First-principles data

formula & symmetry & case & functional & nearest-neighbor Cr-C distance (charge state +3) [Å] & chromium displacement from the lattice site in the +3 charge state [Å] & nearest-neighbor Cr-C distance (charge state +2) [Å] & chromium displacement from the lattice site in the +2 charge state [Å] & nearest-neighbor Cr-C distance (charge state +1) [Å] & chromium displacement from the lattice site in the +1 charge state [Å] \\
\hline
4H-SiC & P63mc & Cr on C's site, on the 2a site with 4 Si neighbours at a mean 1.89 Å & DD-RSH-CAM & 2.16 & 1.23 & 2.14 & 1.32 & 2.13 & 1.32 \\